1. AlN (wurtzite), B content 8.33% of all cation sites, B in alternate (0001) layers only, unstrained Al44B4N48 supercell: r²SCAN ε_11^S (static, ⊥ c) 8.51, κ_33 (static, fixed strain) 9.43
2. wurtzite Al0.83Sc0.17N containing 12.5 at.% indium relative to total cations, fully relaxed, single Al34Sc8In6N48 SQS: DFT-LDA ε_11^S (static, ⊥ c) 9.40, κ_33 (static, fixed strain) 11.64
3. wurtzite Al0.75Sc0.25N with B on 8.33% of the cation sites, (0001) film at +2% biaxial strain, one quasi-random Al32Sc12B4N48 cell: DFT-LDA (remark: not checked against measurements) ε_11^S (static, ⊥ c) 10.37, κ_33 (static, fixed strain) 14.40
4. wurtzite GaN alloyed with Be and Ti at 16.7% and 16.7% of the cation sites, respectively, fully relaxed, single Ga32Be8Ti8N48 SQS: DFT-LDA (remark: not checked against measurements) ε_11^S (static, ⊥ c) 11.71, κ_33 (static, fixed strain) 14.40
5. wurtzite AlN containing 25 at.% dysprosium relative to total cations, fully relaxed, single Al36Dy12N48 SQS: r2SCAN+rVV10 ε_11^S (static, ⊥ c) 9.76, κ_33 (static, fixed strain) 12.22
6. wurtzite Al0.67Sc0.33N with Y on 8.33% of the cation sites, (0001) film at 0% biaxial strain, one quasi-random Al28Sc16Y4N48 cell: GGA-PBEsol (remark: not checked against measurements) ε_11^S (static, ⊥ c) 10.66, κ_33 (static, fixed strain) 15.07
7. wurtzite Ga0.75Sc0.25N containing 8.33 at.% yttrium relative to total cations, fully relaxed, single Ga32Sc12Y4N48 SQS: GGA-PBEsol (remark: not checked against measurements) ε_11^S (static, ⊥ c) 11.54, κ_33 (static, fixed strain) 14.82
8. wurtzite AlN alloyed with Sr and Ge at 8.33% and 8.33% of the cation sites, respectively, fully relaxed, single Al40Sr4Ge4N48 SQS: r2SCAN+rVV10 ε_11^S (static, ⊥ c) 8.74, κ_33 (static, fixed strain) 11.15
9. wurtzite AlN alloyed with Sr and Si at 4.17% and 4.17% of the cation sites, respectively, fully relaxed, single Al44Sr2Si2N48 SQS: HSE ε_11^S (static, ⊥ c) 8.13, κ_33 (static, fixed strain) 10.21
10. Mg-substituted wurtzite Al0.75Sc0.25N, 18.8% on cation sites, with 6.25% of N sites vacant to compensate, fully relaxed, single Al27Sc12Mg9N45 SQS: r2SCAN+rVV10 ε_11^S (static, ⊥ c) 9.34, κ_33 (static, fixed strain) 17.47
11. wurtzite-type ZnO containing Ti at 4.17% of cation sites and charge-balancing cation vacancies at 4.17% of cation sites, fully relaxed, single Zn44Ti2O48 SQS: GGA-PBEsol (remark: not checked against measurements) ε_11^S (static, ⊥ c) 9.81, κ_33 (static, fixed strain) 11.30
12. AlN (wurtzite), Y content 8.33% of all cation sites, Y in alternate (0001) layers only, unstrained Al44Y4N48 supercell: r2SCAN+rVV10 ε_11^S (static, ⊥ c) 8.52, κ_33 (static, fixed strain) 9.92
13. wurtzite GaN with In on 8.33% of the cation sites, (0001) film at -3% biaxial strain, one quasi-random Ga44In4N48 cell: DFT-LDA (remark: not checked against measurements) ε_11^S (static, ⊥ c) 9.32, κ_33 (static, fixed strain) 10.66
14. wurtzite Al0.67Sc0.33N with P on 8.33% of the anion sites, stress-free, one quasi-random Al32Sc16P4N44 cell: GGA-PBEsol ε_11^S (static, ⊥ c) 11.16, κ_33 (static, fixed strain) 15.06
15. wurtzite Al0.67Sc0.33N containing 16.7 at.% yttrium relative to total cations, (0001) film, equibiaxial strain +3%, one SQS realization, cell contents Al24Sc16Y8N48: r²SCAN (remark: not checked against measurements; functionals disagree widely) ε_11^S (static, ⊥ c) 11.39, κ_33 (static, fixed strain) 20.00
16. wurtzite GaN with Zn on 8.33% of the cation sites and Si on 8.33% of the cation sites, stress-free, one quasi-random Ga40Zn4Si4N48 cell: GGA-PBEsol (remark: not checked against measurements) ε_11^S (static, ⊥ c) 10.40, κ_33 (static, fixed strain) 11.59
17. wurtzite Al0.67Sc0.33N with B on 8.33% of the cation sites, (0001) film at 0% biaxial strain, one quasi-random Al28Sc16B4N48 cell: DFT-LDA (remark: not checked against measurements) ε_11^S (static, ⊥ c) 10.55, κ_33 (static, fixed strain) 18.35
18. wurtzite Al0.67Sc0.33N alloyed with Zn and Hf at 2.08% and 2.08% of the cation sites, respectively, fully relaxed, single Al30Sc16HfZnN48 SQS: GGA-PBEsol ε_11^S (static, ⊥ c) 10.14, κ_33 (static, fixed strain) 14.68
19. wurtzite AlN with a Sc cation site fraction of 16.7% and every dopant column along c fully occupied, unstrained Al40Sc8N48 supercell: HSE ε_11^S (static, ⊥ c) 8.56, κ_33 (static, fixed strain) 10.93
20. wurtzite ZnO with Sr on 4.17% of the cation sites, stress-free, one quasi-random Zn46Sr2O48 cell: r²SCAN (remark: not checked against measurements) ε_11^S (static, ⊥ c) 8.86, κ_33 (static, fixed strain) 9.78
21. wurtzite AlN alloyed with Li and Hf at 12.5% and 25% of the cation sites, respectively, fully relaxed, single Al30Hf12Li6N48 SQS: DFT-LDA ε_11^S (static, ⊥ c) 9.73, κ_33 (static, fixed strain) 18.06
22. wurtzite AlN containing 16.7 at.% yttrium relative to total cations, (0001) film, equibiaxial strain 0%, one SQS realization, cell contents Al40Y8N48: r²SCAN (remark: not checked against measurements) ε_11^S (static, ⊥ c) 9.17, κ_33 (static, fixed strain) 11.40
23. wurtzite Al0.75Sc0.25N with carbon and oxygen impurities occupying 4.17% and 4.17% of the anion sublattice, respectively, fully relaxed, single Al36Sc12C2N44O2 SQS: r²SCAN ε_11^S (static, ⊥ c) 9.16, κ_33 (static, fixed strain) 14.13
24. wurtzite GaN alloyed with Be and Sn at 12.5% and 12.5% of the cation sites, respectively, fully relaxed, single Ga36Be6Sn6N48 SQS: DFT-LDA (remark: not checked against measurements) ε_11^S (static, ⊥ c) 10.72, κ_33 (static, fixed strain) 12.00
25. wurtzite Al0.75Sc0.25N alloyed with Mg and Ti at 8.33% and 8.33% of the cation sites, respectively, fully relaxed, single Al28Sc12Ti4Mg4N48 SQS: r2SCAN+rVV10 ε_11^S (static, ⊥ c) 9.75, κ_33 (static, fixed strain) 13.86
26. (Mg, Hf)-codoped wurtzite AlN (12.5% and 12.5% of cation sites, respectively) with the dopants ordered into continuous columns parallel to c, unstrained Al36Mg6Hf6N48 supercell: r²SCAN ε_11^S (static, ⊥ c) 8.48, κ_33 (static, fixed strain) 11.83
27. wurtzite Al0.75Sc0.25N with Ga on 16.7% of the cation sites, (0001) film at +1% biaxial strain, one quasi-random Al28Sc12Ga8N48 cell: r²SCAN (remark: not checked against measurements) ε_11^S (static, ⊥ c) 9.55, κ_33 (static, fixed strain) 12.61
28. wurtzite GaN containing 8.33 at.% lutetium relative to total cations, (0001) film, equibiaxial strain +1%, one SQS realization, cell contents Ga44Lu4N48: r²SCAN (remark: not checked against measurements) ε_11^S (static, ⊥ c) 10.19, κ_33 (static, fixed strain) 11.44
29. wurtzite GaN containing 8.33 at.% neodymium relative to total cations, fully relaxed, single Ga44Nd4N48 SQS: GGA-PBEsol (remark: not checked against measurements) ε_11^S (static, ⊥ c) 11.15, κ_33 (static, fixed strain) 12.64
30. wurtzite AlN alloyed with B and La at 8.33% and 8.33% of the cation sites, respectively, fully relaxed, single Al40B4La4N48 SQS: GGA-PBEsol ε_11^S (static, ⊥ c) 11.10, κ_33 (static, fixed strain) 12.28
31. wurtzite AlN alloyed with Ca and Zr at 16.7% and 16.7% of the cation sites, respectively, (0001) film, equibiaxial strain +3%, one SQS realization, cell contents Al32Ca8Zr8N48: r2SCAN+rVV10 (remark: not checked against measurements) ε_11^S (static, ⊥ c) 10.82, κ_33 (static, fixed strain) 14.30
32. wurtzite AlN with a Sc cation site fraction of 41.7% and every dopant column along c fully occupied, unstrained Al28Sc20N48 supercell: r2SCAN+rVV10 ε_11^S (static, ⊥ c) 9.90, κ_33 (static, fixed strain) 14.46